First-principles data

PBEsol predicts that Si at the Σ7 (321)[-111] symmetric tilt grain boundary in fcc Rh (one solute atom per 0.81 nm²) (remark: the same calculation in r2SCAN missed its lab check) has a segregation energy at the preferred site with respect to the substitutional position in bulk Rh (negative = exothermic) of -0.90 eV.